Calculated properties

Compound, Space group, System, Method, Remark, Result
Hf adatom on Cu(111), -, -, transition-state theory on PBEsol, "the same calculation in r2SCAN+rVV10 missed its lab check on barriers; the prefactor is assumed, and may be tenfold off; only a scale, as the barrier is under 3 kT", per-path rate constant for hopping in the lowest-barrier direction at 25 °C 8.9e+11 s⁻¹; per-path rate constant for hopping in the lowest-barrier direction at 100 °C 1.6e+12 s⁻¹; per-path rate constant for hopping in the lowest-barrier direction at 250 °C 3.6e+12 s⁻¹; per-path rate constant for hopping in the lowest-barrier direction at 400 °C 5.9e+12 s⁻¹
aqueous reaction H3PO4 + In(OH)2(NHInCl2(H2O))(H2O) → P(O)(OH)2(OInCl2(H2O)) + In(OH)2(NH2)(H2O), -, "1 M undissociated species in pure water, implicit solvent only", ωB97M-V/SMD//B3LYP-D4, checked against only a few measurements, ΔG_rxn at 25 °C -29.7 kJ mol⁻¹; reaction electronic energy -25.4 kJ mol⁻¹
amorphous In-Ga-Zn-O (In:Ga:Zn = 5:1:6), -, "Zn atom (bonded to 4 O; 3.72 Å from the defect) at an O vacancy (charge 0; the missing O was bonded to 2 In and 2 Zn; nearest metals In at 1.6 Å, In at 1.9 Å, Zn at 2.3 Å, Zn at 2.7 Å and Zn at 2.9 Å)", HSE06 on r2SCAN geometries, such values missed their lab check; a learned potential made the glass, QCC C_Q for Zn-67 -19.5 MHz
amorphous In-Ga-Zn-O (In:Ga:Zn = 2:1:1), -, "O atom (bonded to 3 In and 1 Ga; 3.08 Å from the defect) at two interstitial H from a split H2 (charge 0; as one H on metal and a hydroxyl; the metals nearest to either H are In at 1.7 Å, Zn at 2.5 Å, Ga at 2.6 Å, In at 2.6 Å and Ga at 3.0 Å)", HSE06 on r2SCAN geometries, "such values missed their lab check; a learned potential made the glass; the structure isn't a minimum in HSE06; the sign means little, as η is near 1", ¹⁷O NMR quadrupolar coupling parameter C_Q 1.97 MHz
β-Si3N4, P63/m, "B on Si's site next to Ge on Si's site, in its lowest form at each charge", DD-r2SCAN, the supercell may bias an open shell's anisotropy; not checked against measurements, "strain derivative of the formation energy in charge state 0 under tensile biaxial strain in the (001) plane 6 meV/%; strain derivative of the defect formation energy for uniaxial stress along [100] (tensile strain positive), charge state 0, minimum over defect orientations -11 meV/%; rate of change of the formation energy with uniaxial-stress tensile strain along [100], q = 0, highest value over orientations 12 meV/%"
ordered Ge0.25Si0.75, P-4m2, "Ti_Si defect, ordered alloy, host site 2g (neighbors: 2 × Si, 2 × Ge, ⟨d⟩ = 2.38 Å), growth limit of lowest defect formation energy, μ − μ(element) = -1.66 eV for Ti and 0 eV for Si", r2SCAN with HSE06 band edges, not checked against measurements, defect formation energy at the valence band maximum (q = -2) 5.86 eV
ZrSiO4, I41/amd, "H_i-Y_Zr, charge -1, spin 1/2, about C1 symmetry, nucleus: H with 1 O at 0.98 Å and 1 Zr at 2.55 Å, part of the defect, 2.55 Å from the atom with the most spin", r2SCAN on HSE06 geometries, this charge is never the stable one, ¹H Fermi contact coupling 7.58 MHz; ¹H anisotropic hyperfine constant b (A∥ = a + 2b) 4.04 MHz; ∫(ρ↑ − ρ↓) dV over the atom's Voronoi cell 0.017 electrons
"SiCl4/Mo3Si(110) (Si-terminated, Si precoverage 8.9 nm⁻²)", -, surface cell area 1.35 nm², optB88-vdW//rev-vdW-DF2, the same calculation in rev-vdW-DF2 missed its lab check on clean surfaces, "adsorption energy, with more negative values meaning stronger binding -0.61 eV; ΔE_ads relative to the clean surface (positive = weaker adsorption) -0.08 eV"
alpha-quartz SiO2, -, "F_i-Hf_Si, total magnetic moment 0 μB for q = +1 and 1 μB for q = 0, metastable configuration at q = +1", DD-r2SCAN, the same atoms are lower as another defect, (+1/0) defect level above the top of the valence band 1.58 eV; (+1/0) defect level below the bottom of the conduction band 9.00 eV
Ag, Fm-3m, "kink in the [011]-oriented step on the (100) surface, from the unreconstructed (29 -5 3) vicinal surface, kink spacing 11.5 Å, terrace width 10.4 Å", RPBE on rescaled PBEsol geometries, the same calculation in r2SCAN+rVV10 missed its lab check; not converged with the slab's thickness or the k-mesh, average thermal kink spacing estimated at 25 °C for non-interacting kinks 6.1 nm; average thermal kink spacing estimated at 200 °C for non-interacting kinks 1.8 nm
amorphous In-Ga-Zn-O (In:Ga:Zn = 2:1:3), -, "In atom (bonded to 6 O at 2.09 to 2.35 Å), quenched sample no. 7, free of defects", r2SCAN with semicore states, "such values missed their lab check, which had only other elements; a learned potential made the glass", indium-115 quadrupolar coupling C_Q 174 MHz
amorphous In-Zn oxide (In:Zn = 2:1), -, "Zn atom (bonded to 4 O at 1.94 to 2.09 Å), defect-free, quenched sample 6", r2SCAN with semicore states, such values missed their lab check; a learned potential made the glass, QCC C_Q for Zn-67 -23.4 MHz
β-Ga2O3, C2/m, "vanadium (V, which isn't a vacancy) on Ga's site, on the Ga site with 6 O neighbours at a mean 2.00 Å, net spin 1 μB at charge +1 and 2 μB at charge 0", r2SCAN, such energies were too low in their lab check, "vertical transition energy for radiative electron capture, initial charge state +1 0.24 eV; E_opt (vertical), electron photoionization to the conduction band from charge 0 2.02 eV"
wurtzite AlN, P63mc, "Hf on Al's site next to a vacancy of Al, charge +1, spin 3/2, about Cs symmetry, nucleus: N with 2 Al at 1.84 Å and 1 Hf at 1.96 Å, 3.27 Å from the atom with the most spin", r2SCAN on HSE06 geometries, the ground state is unsure; in a test radical the isotropic part was over 25% off the all-electron value, a_iso(¹⁴N) 7.76 MHz; dipolar hyperfine coupling T of ¹⁴N (A∥ = A_iso + 2T) 2.93 MHz
monoclinic ZrO2, P21/c, "C on O's site next to Y on Zr's site, charge +2, spin 1/2, on the O site with 3 Zr at a mean 2.09 Å, about C1 symmetry, nucleus: Zr with 7 O at 2.10 to 2.23 Å, 2.93 Å from the atom with the most spin", PBEsol on HSE06 geometries, -, ⁹¹Zr quadrupole coupling constant CQ 20.9 MHz; ∫(ρ↑ − ρ↓) dV over the atom's Voronoi cell 0.015 electrons
GaN, -, "W_Ga defect, charge state +1, 2 unpaired electrons, free-carrier scattering neglected, directionally averaged", HSE06 (partly with r2SCAN force constants) + T-matrix and Boltzmann transport, "the same calculation in r2SCAN missed its lab check on dopants that give free carriers; the defect's scattering is probably a little low; leaves out scattering by the defect's spin or reorientation; from a small supercell, whose images affect the defect strongly", "lattice thermal conductivity (LTC) with 1 × 10^17 defects/cm^3 at room temperature 237 W/(m K); lattice thermal conductivity κL (300 K, 1e18 defects/cm³) 228 W/(m K); lattice thermal conductivity at room temperature for a defect concentration of 1 × 10¹⁹ cm⁻³ 186 W/(m K); κL at room temperature with 1 × 10²⁰ defects/cm³ 96.1 W/(m K); phononic thermal conductivity at room temperature with 1 × 10²¹ defects per cubic centimetre 31.4 W/(m K)"
the reaction Al(CH3CH(CH2)CH3)3Cl* → Al(CH3CH(CH2)CH3)2Cl* + CH3CH(CH2)CH3* on Al-terminated D023-ZrAl3(110), -, -, r2SCAN+rVV10//rev-vdW-DF2, "the same calculation in rev-vdW-DF2 missed its lab check; the barrier may be too low, as DFT didn't follow the whole path", energy barrier for the surface reaction from the adsorbed initial state 0.44 eV
GaAs, -, "Ga_As-As_Ga, charge 0, atom: As with 4 Ga at 2.44 to 2.49 Å, 3.9 Å from the defect", r2SCAN, -, ground-state q_Bader(As) -0.67 e; Δq_Bader(As) relative to the pristine bulk 0.00 e
reaction Al(CH3)3* → Al(CH3)2* + CH3* on Al/Sc-terminated Al3Sc(111) precovered with 2.5 (MeCp) per nm², -, surface cell area 2.03 nm², RPBE//rev-vdW-DF2, this method puts whole depositions too far uphill; the surface itself rearranges; may include a further rebuilding of the surface, "reaction energy relative to isolated adsorbed species, without coadsorbate interactions 0.81 eV"
amorphous Ga-Zn oxide (Ga:Zn = 5:1), -, "Ga atom (bonded to 4 O; 3.66 Å from the defect) at an O vacancy holding one H (charge +1; as H on metal; the missing O was bonded to 3 Ga; nearest metals Ga at 1.8 Å, Ga at 2.1 Å, Ga at 2.9 Å, Ga at 3.1 Å and Ga at 3.7 Å)", HSE06 on r2SCAN geometries, such values missed their lab check; a learned potential made the glass; includes a lasting rearrangement of the glass, C_Q (e²qQ/h) of ⁷¹Ga 8.1 MHz
InN, -, "Zr_In defect, q = +1, n_def = 1 × 10²⁰ cm⁻³, no scattering by free carriers", HSE06 (partly with r2SCAN force constants) + T-matrix and Boltzmann transport, the same calculation in r2SCAN missed its lab check on dopants that give free carriers; the defect's scattering is probably a little low, mean phonon-defect scattering rate at 0.5 THz (force-constant perturbation only) 0.0043 ns⁻¹; mean phonon-defect scattering rate at 1 THz (force-constant perturbation only) 0.065 ns⁻¹; mean phonon-defect scattering rate at 1.5 THz (force-constant perturbation only) 0.31 ns⁻¹; mean phonon-defect scattering rate at 2 THz (force-constant perturbation only) 0.91 ns⁻¹; mean phonon-defect scattering rate at 3 THz (force-constant perturbation only) 6.0 ns⁻¹; mean phonon-defect scattering rate at 4 THz (force-constant perturbation only) 17 ns⁻¹
one Mg adatom at the triangular-microfaceted B step of the Hf(0001) surface, -, -, r2SCAN+rVV10, this method missed its lab check on metal adatoms; the slab's magnetism may be an artefact, "adsorption energy of the adatom attached to the step from the lower terrace, free-atom reference (negative = bound) -2.484 eV"
amorphous In-Ga-O with In:Ga = 1:1, -, "O atom (bonded to 3 In at 2.05 to 2.08 Å), quenched sample no. 5, free of defects", r2SCAN with semicore states, such values missed their lab check; a learned potential made the glass, ¹⁷O NMR quadrupolar coupling parameter C_Q 5.67 MHz
the reaction SiH3Cl* → SiH2Cl* + H* on Si-terminated CoSi2(111) precovered with 9.9 Cl per nm², -, 1.12 nm² cell, RPBE//rev-vdW-DF2, "the layer has a lower arrangement that the search missed; the surface itself rearranges; the layer rearranges into a higher form than its reference, and a lower one may exist; may include a further rebuilding of the surface; DFT didn't follow the whole path", apparent activation energy relative to the gas-phase reactant 2.31 eV
two-atom system of uncharged La and Pb in free space, -, "lowest state found, head-on (180° c.m. scattering), c.m. energies", scalar-relativistic Hartree-Fock, not checked against measurements, apsis of the collision at 300 eV 1.064 Å; apsis of the collision at 1000 eV 0.796 Å; apsis of the collision at 3000 eV 0.584 Å
decomposition of CH3CH(CH3)OH* to CH3C(CH3)OH* + H* over Ru(0001) in the presence of coadsorbed cyclopentadienyl (Cp) at 1.9 nm⁻², -, surface cell area 1.59 nm², r2SCAN+rVV10//rev-vdW-DF2, the same calculation in rev-vdW-DF2 missed its lab check on clean surfaces' barriers; any barrier to entering the layer is left out, apparent activation energy relative to the gas-phase reactant 0.09 eV
third transition state in the aqueous cleavage of the Sn-O bond of SnF3-OSi(OH)3 (a cluster model of a silicate of Sn) by HF with H3O⁺, -, "3 further explicit waters, etchant at 1 mol/L, its parts already together, a path on which the metal first binds the new group; at this point: Sn-O breaks", B3LYP-D4/C-PCM, -, Sn–O distance to the leaving group 2.821 Å; imaginary frequency (absolute value) 66 1/cm
gaseous HfF2(OH), -, name: difluoro(hydroxo)hafnium, binary-encounter-Bethe (BEB) theory on G0W0 levels//ωB97X-D3(BJ), not checked against measurements, total electron-impact ionization cross section Q_ion(8 eV) 0.0660 Å²; total electron-impact ionization cross section Q_ion(10 eV) 0.383 Å²; total electron-impact ionization cross section Q_ion(12 eV) 0.660 Å²; total electron-impact ionization cross section Q_ion(15 eV) 1.23 Å²; total electron-impact ionization cross section Q_ion(20 eV) 2.91 Å²; total electron-impact ionization cross section Q_ion(30 eV) 5.36 Å²
amorphous TiO2, -, "reaction Ti-O + HCl → Ti-Cl + H-O of one molecule with one Ti-O bond, at one 1.92 Å bond picked for a low transition state, with the attacked Ti bonded to 5 O, and the leaving O to 3 Ti at angles of 101° and 131° to the bond", r2SCAN on r2SCAN+rVV10 geometries, "barely checked against measurements; a learned potential made the glass; probably about 0.2 eV too low, to judge by coupled cluster on molecules; the search is unsure in glasses with a metal; the attacked bond doesn't fully break", ETS (vs. free gas + empty glass) 0.69 eV
NbAl3, I4/mmm, "D022 structure, under a constant hydrostatic pressure of 4 GPa, in tension along [001], other stresses relaxed, stress and strain counted from the hydrostatic state", r2SCAN, past the first instability in r2SCAN, frequency of the softest non-translational phonon mode in a small supercell under 17.5% tensile strain (negative values denote imaginary modes) -0.86 THz; frequency of the softest non-translational phonon mode in a small supercell under 20% tensile strain (negative values denote imaginary modes) -2.34 THz; frequency of the softest non-translational phonon mode in a small supercell under 22.5% tensile strain (negative values denote imaginary modes) -3.25 THz
monoclinic HfO2(010) between Pt(111) electrodes, -, O atom (bonded to 1 Si at 1.75 Å and 3 Hf at 2.17 to 2.35 Å; bonded to the added Si; 4.1 Å into the monoclinic HfO2(010) from the electrode's outer plane) at Si on Hf's site (3.2 Å into the monoclinic HfO2(010) from the electrode's outer plane) in a stack, PBEsol ΔSCF on r2SCAN geometries, atoms' shifts narrowly missed their lab check; one small model of the interface; atoms move off their sites, XPS binding-energy shift of O 1s from the same atom's defect-free value 1.28 eV; initial-state term of ΔEB(O 1s) relative to the same atom in the defect-free model 1.08 eV; contribution of final-state screening to the oxygen 1s XPS shift compared with the same atom without the defect 0.20 eV
bixbyite Y2O3, -, "N_O-Ca_Y, lowest formation energy configuration for each q", r2SCAN, not checked against measurements, "charge-state -1 relaxation volume, Fermi level pinned to the valence band edge 6.0 Å3; V_rel (q = -1, EF = CBM) 1.7 Å3"